Simulation summary

* Am2O2Cl (space group P-3m1): r²SCAN interband imaginary permittivity ε″ at 3 eV 2.2, interband imaginary permittivity ε″ at 5 eV 1.7
* La6C2NCl3 (space group C2/m): r²SCAN interband imaginary permittivity ε″ at 3 eV 4.0, interband imaginary permittivity ε″ at 5 eV 5.1
* Bi3CaO6 (space group R-3): r²SCAN interband imaginary permittivity ε″ at 3 eV 1.1, interband imaginary permittivity ε″ at 5 eV 5.6
* NiYGe3 (space group I4mm): r²SCAN interband imaginary permittivity ε″ at 3 eV 17, interband imaginary permittivity ε″ at 5 eV 10
* WNi6Sb (space group Pmm2): r²SCAN interband imaginary permittivity ε″ at 3 eV 17, interband imaginary permittivity ε″ at 5 eV 8.7
* AlZn2Mg5 (space group P63/mmc): r²SCAN interband imaginary permittivity ε″ at 0.5 eV 52, interband imaginary permittivity ε″ at 0.75 eV 77, interband imaginary permittivity ε″ at 1 eV 44, interband imaginary permittivity ε″ at 1.25 eV 27, interband imaginary permittivity ε″ at 1.5 eV 36, interband imaginary permittivity ε″ at 2 eV 39
* Al4AuPtCa2 (space group Amm2): r²SCAN interband imaginary permittivity ε″ at 0.5 eV 60, interband imaginary permittivity ε″ at 0.75 eV 32, interband imaginary permittivity ε″ at 1 eV 22, interband imaginary permittivity ε″ at 1.25 eV 18, interband imaginary permittivity ε″ at 1.5 eV 14, interband imaginary permittivity ε″ at 2 eV 14
* Hf4IrPd (space group P4/mcc): r²SCAN interband imaginary permittivity ε″ at 0.5 eV 106, interband imaginary permittivity ε″ at 0.75 eV 72, interband imaginary permittivity ε″ at 1 eV 55, interband imaginary permittivity ε″ at 1.25 eV 44, interband imaginary permittivity ε″ at 1.5 eV 29, interband imaginary permittivity ε″ at 2 eV 18
* NbCoB4 (space group P6/mmm): r²SCAN interband imaginary permittivity ε″ at 0.5 eV 55, interband imaginary permittivity ε″ at 0.75 eV 48, interband imaginary permittivity ε″ at 1 eV 37, interband imaginary permittivity ε″ at 1.25 eV 33, interband imaginary permittivity ε″ at 1.5 eV 30, interband imaginary permittivity ε″ at 2 eV 22
* Pd6NiTa2 (space group Fmmm): r²SCAN interband imaginary permittivity ε″ at 3 eV 19, interband imaginary permittivity ε″ at 5 eV 9.2
* Co2CrW (space group P4/mmm): r²SCAN interband imaginary permittivity ε″ at 3 eV 26, interband imaginary permittivity ε″ at 5 eV 11
* SnInPd4Sr2 (space group P-3m1): r²SCAN interband imaginary permittivity ε″ at 0.5 eV 25, interband imaginary permittivity ε″ at 0.75 eV 10, interband imaginary permittivity ε″ at 1 eV 7.1, interband imaginary permittivity ε″ at 1.25 eV 7.7, interband imaginary permittivity ε″ at 1.5 eV 4.1, interband imaginary permittivity ε″ at 2 eV 6.1
* Pd13La3B2 (space group P6/mmm): r²SCAN interband imaginary permittivity ε″ at 0.5 eV 64, interband imaginary permittivity ε″ at 0.75 eV 53, interband imaginary permittivity ε″ at 1 eV 42, interband imaginary permittivity ε″ at 1.25 eV 27, interband imaginary permittivity ε″ at 1.5 eV 25, interband imaginary permittivity ε″ at 2 eV 19
* α-titanium aluminium carbide 312: r²SCAN interband imaginary permittivity ε″ at 3 eV 17, interband imaginary permittivity ε″ at 5 eV 11
* Ga2CoSe4 (space group P-3m1): r2SCAN+rVV10 interband imaginary permittivity ε″ at 0.5 eV 2.7, interband imaginary permittivity ε″ at 0.75 eV 0.97, interband imaginary permittivity ε″ at 1 eV 2.1, interband imaginary permittivity ε″ at 1.25 eV 1.6, interband imaginary permittivity ε″ at 1.5 eV 3.2, interband imaginary permittivity ε″ at 2 eV 3.4
* ordered ZrNi2In0.5Al0.5 (space group P-3m1): r²SCAN interband imaginary permittivity ε″ at 3 eV 16, interband imaginary permittivity ε″ at 5 eV 9.4